First-principles data

Crystal & Symmetry & System & Functional & Remark & Result \\
\hline
(2×2)-O/Ru(0001) (0.25 ML, hcp hollow) & - & surface Ru atom (bonded to O and 9 Ru, and to N of the adsorbate; 1.1 Å below the adsorbate-free surface's top heavy atom; one of 2 alike) beside adsorbed atomic N, areal coverage of 0.99 per square nanometer & r²SCAN ΔSCF on r²SCAN+rVV10 geometries & - & Ru 3d5/2 core-electron binding energy (CEBE) from E_F on a scale anchored to one measured line 280.28 eV; Ru 3d5/2 BE shift from the substrate signal 0.28 eV; Ru 3d5/2 core-level shift excluding final-state screening, relative to the same line of the substrate 0.35 eV; Ru 3d5/2 XPS shift due to final-state effects, measured from the substrate's own peak -0.07 eV \\
a single Rh adatom on Rh(110) & - & - & RPBE & the same calculation in r2SCAN+rVV10 missed its lab check on metal adatoms; functionals disagree on its spin & E_ads (vs. isolated atom, negative = bound) -4.484 eV \\
aqueous [TiF4(H2O)2]⁻ & - & octahedral, doublet & ωB97M-V/SMD//B3LYP-D4 with no outer waters & - & minimum titanium–fluorine Wiberg bond index 0.53; greatest Wiberg index W(Ti–F) 0.59; Wiberg bond index (WBI) of the Ti–water bond 0.21 \\
aqueous cleavage of the Si-O bond of Si(OSiH3)2(CH3)-OSiH3 (a cluster model of a low-k organosilicate) by NH2OH (by its O) & - & 1 M etchant, 3 more waters treated explicitly, associative channel & r²SCAN-D4/SMD//B3LYP-D4 & this method missed its lab check & Gibbs energy change ΔG for forming the prereaction complex from the separated reactants at 25 °C 27.6 kJ mol⁻¹; free energy of the Si–O bond-forming transition state TS1 relative to the isolated reactants at 25 °C 50.6 kJ mol⁻¹; relative Gibbs energy of the intermediate adduct (25 °C, separated reactants taken as zero) 48.1 kJ mol⁻¹; relative Gibbs energy of TS2 (Si-O cleavage and H transfer, 25 °C, separated reactants = 0) 87.9 kJ mol⁻¹; Gibbs energy ΔG of the post-reactive complex relative to the reactants at infinite separation (25 °C) 48.2 kJ mol⁻¹ \\
free-standing wurtzite (P6_3mc) GaN(11-20) slab with 10 cation layers & - & adsorbate density 4 H2O/29 Å² on each face & PBEsol on r²SCAN+rVV10 geometries & the same calculation in r2SCAN+rVV10 missed its lab check & specific surface energy (mean of both faces, relative to the crystal and free H2O at 0 K) -1.44 J/m2; adsorption energy per H2O relative to the bare film (negative if favorable) -1.476 eV \\
the gas-phase reaction Ga(iBu)3 → Ga(iBu)2 + iBu & - & - & ωB97M(2)//PBE0-D3(BJ) & not checked against measurements & bond strength as the dissociation enthalpy at T = 298 K 311.0 kJ mol⁻¹ \\
amorphous Si3N4 slab terminated by NH2 (4.3 nm⁻²) and NH (4.3 nm⁻²) & - & C atom (bonded to 3 H and O; one of 4 alike) of intact adsorbed Hf(OMe)4, areal coverage of 0.86 per square nanometer & HSE06 ΔSCF on r²SCAN+rVV10 geometries & its lab check passed, but had no case like this; one small patch, and a learned potential made the glass; the surface is metastable, as it has a lower form & C 1s core ionization energy (relative to the vacuum level of the surface with no adsorbate, calibrated using one experimental peak) 290.57 eV \\
amorphous InGaZnO4 cooled from the melt at 3 K/ps & - & O atom (bonded to 1 In, 1 Ga and 2 Zn; to 1 In, 1 Ga and 1 Zn without the defect; 3.80 Å from the defect) at an O vacancy (charge 0; the missing O was bonded to 1 In and 2 Ga; nearest metals Ga at 1.7 Å, In at 1.9 Å, Ga at 2.4 Å, In at 3.3 Å and Ga at 3.4 Å) & DFT (r2SCAN) & such values missed their lab check; a learned potential made the glass & ¹⁷O C_Q -2.20 MHz; quadrupolar asymmetry 0.62 \\
RuCp2 adsorbed on chlorinated rutile TiO2(110), with 2.6 terminal Cl and 2.6 bridging Cl per nm² & - & coverage 0.87 per nm², intact & r²SCAN+rVV10 & the gap nearly closes, so it's sensitive to the cell and method & shortest C_ads–Ti_surf bond distance 2.81 angstrom; largest change in Ru-C bond length on adsorption -0.022 angstrom; largest change in C-C bond length on adsorption 0.010 angstrom \\
O vacancy near the interface of amorphous Al2O3 on the (001) surface of bixbyite In2O3 & - & at a depth of 2.4 Å from interface 1 in bixbyite In2O3 & HISS & one site in one model; shallow levels aren't counted & most stable charge state for E_F at the bixbyite In2O3 VBM 2 e; stable charge state with the Fermi level at the conduction band minimum of bixbyite In2O3 0.00 e \\
N2H4 adsorbed on bare monoclinic HfO2(-111) & - & coverage 0.76 per nm², intact & ωB97M-V//r²SCAN+rVV10 & - & adsorption energy E_ads (negative = exothermic) -2.09 eV \\
HfCl4 on 1 ML Cl-capped Si(111) (one Cl atop each top Si) & - & 0.87 intact molecules per nm² & rev-vdW-DF2//r²SCAN+rVV10 & not checked against measurements & adsorption energy E_ads (negative = exothermic) -0.30 eV \\
K interstitial in a-La2Si2O7 & - & q = +1, mean over supercells & RPA on r²SCAN's orbitals & not checked against measurements; a learned potential made the glass; from 1 of 2 cells & change from r2SCAN in the barrier to migrate 10 Å from the lowest site 0.03 eV \\
reaction MoO2Br2* + B* → MoO2Br* + BBr* on the Mo(111) surface & - & - & harmonic transition-state theory on optB88-vdW//rev-vdW-DF2 & the same calculation in rev-vdW-DF2 missed its lab check on barriers; only an estimate, as no saddle converged; a reactant or product has no intact minimum & log10 of the forward rate constant in s⁻¹ at 200 °C, per site at unit coverages 3.0; log10 of the forward rate constant in s⁻¹ at 300 °C, per site at unit coverages 4.6; log10 of the forward rate constant in s⁻¹ at 400 °C, per site at unit coverages 5.7 \\
polar Pca2₁ HfO2 containing Al on 12.5% of cation sites together with compensating O-site vacancies on 3.12% of O sites & - & unstressed, one Hf28Al4O62 SQS, +P to −P along the lowest unconstrained path located, 32 f.u. switched & r²SCAN+rVV10 & not checked against measurements; a more distorted form of the stress-free polar phase is lower & ferroelectric switching energy barrier 72.5 meV per formula unit \\
amorphous gallium zinc oxide with an atomic Ga:Zn ratio of 5:1 & - & O atom (bonded to 3 Ga; 3.48 Å from the defect) at an O vacancy (charge +2; the missing O was bonded to 1 Ga and 2 Zn; nearest metals Ga at 2.3 Å, Zn at 2.9 Å, Ga at 2.9 Å, Zn at 2.9 Å and Ga at 3.3 Å) & HSE06 on r²SCAN geometries & such values missed their lab check; a learned potential made the glass & ¹⁷O C_Q 5.64 MHz \\
polar orthorhombic (Pca21) ZrO2 with Lu on 3.12% of the cation sites and Ta on 3.12% of the cation sites & - & 0 GPa, Zr30LuTaO64 quasirandom supercell, single configuration & r²SCAN+rVV10 & not checked against measurements & mean high-frequency relative permittivity 5.06 \\
alpha-Al2O3 & R-3c & C on O's site next to Cl on O's site, charge +1, atom: Cl with 1 C at 1.99 Å, 3 Al at 2.16 to 2.27 Å and 1 O at 2.58 Å, part of the defect & HSE06 ΔSCF on r²SCAN geometries & such values missed their lab check, which had only other elements & Cl 2p BE shift referenced to the chlorine-on-oxygen defect with charge +1 0.52 eV \\
clean (100) surface of tungsten & - & one impact of a neutral 15 eV He atom, projectile launched perpendicular to the surface, aimed to miss one top-layer tungsten atom by 1.87 Å and another by 1.94 Å, 0 K target, depths taken from the highest host atom, negative above it & r²SCAN molecular dynamics & one trajectory, not a mean & potential energy change at 79.4 fs 0.83 eV \\
M-phase (P21/c) ZrO2 (-111) film with 5 layers of metal ions and vacuum on both sides & - & 4 added O (peroxo) per side per 44 Å² cell & PBEsol on r²SCAN+rVV10 geometries & not checked against measurements & specific surface energy (mean of both faces, relative to the crystal and free O2 at 0 K) 1.75 J/m2; formation energy relative to monoclinic P21/c bulk and gas-phase O2 at 0 K 485.6 meV per cation; energy of the peroxide-bearing film minus that of the bare film and the O2 consumed, per added O 0.465 eV; absolute vacuum-level difference between the two surfaces 0.00 eV \\
single O atom on freestanding graphene with one C monovacancy & - & - & rev-vdW-DF2 on r²SCAN+rVV10 geometries & r2SCAN+rVV10 missed the one such barrier measured; the top is no saddle, but the path's highest minimum; partly strain, at r2SCAN+rVV10's lattice constant & energy of the penetration transition state with respect to the isolated atom -7.89 eV; energy relative to ½ O2 (at the transition state for passing through) -4.83 eV; energy relative to an adatom on the pristine sheet (at the transition state for passing through) -5.71 eV \\
(101) surface of α-cristobalite SiO2 with a single-silanol density of 4.9 nm⁻² & - & Hf atom (in Cl3H2Hf2O3; bonded to 2 O and 3 Cl) of the adsorbed product of the step Hf-O-H* + HfCl4 → Hf-O-HfCl3* + HCl (earlier: HfCl4 binds at O-H and loses Cl as HCl, then H2O replaces the grafted group's Cl with OH, releasing HCl (three times)), areal coverage of 0.61 per square nanometer & r²SCAN ΔSCF on r²SCAN+rVV10 geometries & not checked against measurements; the product may have lower forms; less sure for a transition metal in a compound & ΔE_B(Hf 4f7/2) relative to Hf bound to 4 Cl in HfCl4(g) -1.28 eV; Hf 4f7/2 initial-state shift vs. Hf bound to 4 Cl in HfCl4(g) -0.67 eV; Hf 4f7/2 BE shift due to final-state effects, referenced to Hf with 4 bonded Cl neighbors in HfCl4 vapor -0.61 eV \\
clean InP(001) with the (2×4) mixed-dimer reconstruction & - & reaction In(CH3)3(g) → In(CH3)2* + CH3* (dissociative adsorption; In(CH3)2 goes to the P atom and CH3 to the In atom) at the two atoms of one dimer (bare In and bare P), surface supercell of 2.77 nm² & r²SCAN+rVV10 & this method missed its lab check on barriers & activation barrier from the adsorbed state 0.24 eV; transition state energy with respect to the isolated reactants -0.71 eV; activation energy of the reverse reaction 0.67 eV \\
gaseous AlH(NiPr2) & - & name: (diisopropylamido)hydridoaluminium & ωB97X-D3(BJ) & - & ZPE 5.506 eV \\